Task: estimate the r²SCAN+rVV10//rev-vdW-DF2 result for CH$_{3}$OH adsorbed on Mo(321) already carrying 5.4 I adatoms per square nanometre (cell cross-section 1.11 nm^2) (remark: the same calculation in rev-vdW-DF2 missed its lab check on clean surfaces).
Answer: ΔE$_{ads}$ (negative for stable adsorption) -0.60 eV and coverage-induced change in adsorption energy from the clean surface (positive if weaker) 0.60 eV

Task: estimate the RPBE//rev-vdW-DF2 result for CF$_{3}$CHO adsorbed on the Ir (100) facet (remark: the same calculation in rev-vdW-DF2 missed its lab check).
Answer: ΔE$_{ads}$ (negative for stable adsorption) -0.30 eV and formation energy ΔE$_{f}$ with respect to gaseous H$_{2}$O, CH$_{4}$, HF and H$_{2}$ 5.01 eV

Q: What does rev-vdW-DF2 give for CH$_{3}$C(O)CHCCH$_{2}$ adsorbed on Si-terminated IrSi(011) (axes b < a < c) precovered with 15.3 Si per nm² (cell cross-section 1.57 nm^2) (remark: this method missed its lab check on clean surfaces; the surface itself rearranges; the layer is metastable)?
A: The ΔE$_{ads}$ (negative for stable adsorption) is -3.26 eV and the coverage-induced change in adsorption energy from the clean surface (positive if weaker) is -0.32 eV.

Q: What does ωB97M-V//r²SCAN+rVV10 give for HBr on clean GaP(110) (non-dissociative adsorption, θ = 0.80 nm⁻²) (remark: the same calculation in r2SCAN+rVV10 missed its lab check; at best metastable, as a reacted form is lower in r2SCAN+rVV10)?
A: The binding energy to the surface (negative if bound) is -0.44 eV.

Q: What does optB88-vdW//rev-vdW-DF2 give for CH3 adsorbed on Al/Co-terminated CoAl(110) precovered with 6.6 Al(CH3) per nm² (0.91 nm² cell) (remark: the same calculation in rev-vdW-DF2 missed its lab check on clean surfaces; the layer rearranges into a higher form than its reference, and a lower one may exist)?
A: The ΔE$_{ads}$ (negative for stable adsorption) is -1.27 eV and the coverage-induced change in adsorption energy from the clean surface (positive if weaker) is 0.90 eV.

Q: What does optB88-vdW//rev-vdW-DF2 give for WCl5 adsorbed on Si-terminated tetragonal WSi2(112) precovered with 7.2 H per nm² (1.24 nm² cell) (remark: the same calculation in rev-vdW-DF2 missed its lab check on clean surfaces; the layer rearranges into a higher form than its reference, and a lower one may exist)?
A: The ΔE$_{ads}$ (negative for stable adsorption) is -1.70 eV and the coverage-induced change in adsorption energy from the clean surface (positive if weaker) is 1.18 eV.

Q: What does ωB97M-V//r²SCAN+rVV10 give for SiH$_{2}$Cl$_{2}$ on fluorinated wurtzite ZnO(0001) (5.6 bridging F/nm²) (non-dissociative adsorption, θ = 0.92 nm⁻²) (remark: not checked against measurements; the slab has an unscreened polarization field; at best metastable, as a reacted form is lower in r2SCAN+rVV10; a bond of the surface opens)?
A: The binding energy to the surface (negative if bound) is -1.00 eV.

Task: estimate the rev-vdW-DF2 result for Rh(MeCp)(chd) adsorbed on Rh(211) precovered with 1.7 (MeCp) per nm² (1.78 nm² cell, chd: 1,3-cyclohexadiene) (remark: this method missed its lab check on clean surfaces; an adsorbed state may be short-lived; the layer has a lower arrangement that the search missed).
Answer: ΔE$_{ads}$ (negative for stable adsorption) -2.61 eV

Task: estimate the optB88-vdW//rev-vdW-DF2 result for AlH3(N(CH3)3) adsorbed on Al-terminated θ-CuAl2(001) precovered with 0.5 iPr-amd per nm² (1.83 nm² cell, iPr-amd: N,N'-diisopropylacetamidinate) (remark: the same calculation in rev-vdW-DF2 missed its lab check on clean surfaces).
Answer: ΔE$_{ads}$ (negative for stable adsorption) -1.65 eV

Task: estimate the rev-vdW-DF2//r²SCAN+rVV10 result for Ti(NMe2)4 adsorbed on bare In0.5Ga0.5As(110) (non-dissociative adsorption, θ = 0.51 nm⁻²) (remark: the same calculation in r2SCAN+rVV10 missed its lab check; the alloy is an ordered stand-in).
Answer: binding energy to the surface (negative if bound) -1.04 eV

Q: What does HSE06-D3//r²SCAN+rVV10 give for Si(OEt)4 adsorbed on a free monolayer of WS2 (coverage 0.72 per nm², intact) (remark: not checked against measurements)?
A: The binding energy to the surface (negative if bound) is -1.06 eV.

Task: estimate the RPBE//rev-vdW-DF2 result for SiCl$_{2}$ on Si-terminated Mo$_{3}$Si(110) with 14.8 F atoms per nm² preadsorbed (cell cross-section 1.35 nm^2) (remark: the same calculation in rev-vdW-DF2 missed its lab check on clean surfaces; the surface itself rearranges; the layer rearranges into a lower form than its reference; the layer has a lower arrangement that the search missed; may include a further rebuilding of the surface).
Answer: ΔE$_{ads}$ (negative for stable adsorption) -0.43 eV

Task: estimate the RPBE//rev-vdW-DF2 result for Pt(CH$_{3}$)$_{2}$(CO)$_{2}$ adsorbed on Si-terminated PtSi(011) (axes b < a < c) precovered with 15.8 Si per nm² (cell cross-section 1.58 nm^2) (remark: the same calculation in rev-vdW-DF2 missed its lab check on clean surfaces; the surface itself rearranges; the search may have missed a lower arrangement of the layer).
Answer: ΔE$_{ads}$ (negative for stable adsorption) 0.02 eV

Q: What does rev-vdW-DF2//r²SCAN+rVV10 give for pyridine adsorbed on α-quartz SiO2(10-10) with 7.6 vicinal silanols per nm² (non-dissociative adsorption, θ = 0.76 nm⁻²) (remark: the same calculation in r2SCAN+rVV10 missed its lab check)?
A: The binding energy to the surface (negative if bound) is -0.78 eV.

Q: What does r²SCAN+rVV10//rev-vdW-DF2 give for SiH$_{2}$Cl$_{2}$* on acac-precovered CoSi(100) (mixed Co–Si termination, 2.6 acac ligands/nm²) (1.56 nm² cell, acac: acetylacetonate) (remark: the same calculation in rev-vdW-DF2 missed its lab check on clean surfaces; it may split as it lands; the slab's lower magnetic state isn't used)?
A: The ΔE$_{ads}$ (negative for stable adsorption) is -0.54 eV.

Q: What does rev-vdW-DF2 give for Ru(tmm)(CO)3 adsorbed on Ru(10-15) precovered with 8.9 NH per nm² (1.69 nm² cell, tmm: trimethylenemethane) (remark: this method missed its lab check on clean surfaces)?
A: The ΔE$_{ads}$ (negative for stable adsorption) is -1.97 eV.

Task: estimate the rev-vdW-DF2//r²SCAN+rVV10 result for CF$_{4}$ adsorbed at aminated monoclinic HfO$_{2}$(001) (bridging NH$_{2}$: 3.8 nm⁻², bridging OH: 3.8 nm⁻²) (non-dissociative adsorption, θ = 0.95 nm⁻²) (remark: not checked against measurements; the surface is metastable, as it has a lower form).
Answer: binding energy to the surface (negative if bound) -0.19 eV

Q: What does rev-vdW-DF2//r²SCAN+rVV10 give for AsH3 adsorbed on hydroxylated hexagonal La2O3(0001), with 10.0 OH per nm² (coverage 0.83 per nm², intact) (remark: not checked against measurements; one of several forms of this termination; the surface is metastable, as it has a lower form; a bond of the surface opens)?
A: The binding energy to the surface (negative if bound) is -0.30 eV.

Q: What does ωB97M-V//r²SCAN+rVV10 give for GaMe3 adsorbed on GaAs(100)-(2×2), ending in As-S pairs (non-dissociative adsorption, θ = 0.78 nm⁻²) (remark: not checked against measurements; at best metastable, as a reacted form is lower in r2SCAN+rVV10)?
A: The binding energy to the surface (negative if bound) is -0.88 eV.

Q: What does rev-vdW-DF2 give for Si$_{2}$Cl$_{6}$ on Si-terminated tetragonal MoSi$_{2}$(112) with 6.5 preadsorbed Cl atoms per nm² (cell cross-section 1.24 nm^2) (remark: this method missed its lab check on clean surfaces; the surface itself rearranges; may include a further rebuilding of the surface)?
A: The ΔE$_{ads}$ (negative for stable adsorption) is -0.51 eV and the coverage-induced change in adsorption energy from the clean surface (positive if weaker) is 0.07 eV.

Q: What does HSE06-D3//r²SCAN+rVV10 give for DMATMS adsorption on bare GaSb(110) (non-dissociative adsorption, θ = 0.63 nm⁻²) (remark: the same calculation in r2SCAN+rVV10 missed its lab check)?
A: The binding energy to the surface (negative if bound) is -1.19 eV.

Q: What does ωB97M-V//r²SCAN+rVV10 give for Si(OEt)4 adsorbed on bare β-Si3N4(0001) (non-dissociative adsorption, θ = 0.67 nm⁻²) (remark: not checked against measurements; partly dissociated, with a bond stretched by over 18%; the surface is metastable, as it has a lower form)?
A: The binding energy to the surface (negative if bound) is -5.74 eV.

Task: estimate the ωB97M-V//r²SCAN+rVV10 result for WOCl$_{4}$ adsorbed at the bare ($\bar{1}$11) face of monoclinic ZrO$_{2}$ (non-dissociative adsorption, θ = 0.75 nm⁻²) (remark: not checked against measurements; partly dissociated, with a bond stretched by over 18%).
Answer: binding energy to the surface (negative if bound) -3.34 eV

Q: What does RPBE-D3//r²SCAN+rVV10 give for H$_{2}$/Ge(100)-(2×1) with OH and H on opposite ends of each dimer and every OH on the same side of the row (non-dissociative adsorption, θ = 0.78 nm⁻²) (remark: not checked against measurements)?
A: The binding energy to the surface (negative if bound) is -0.10 eV.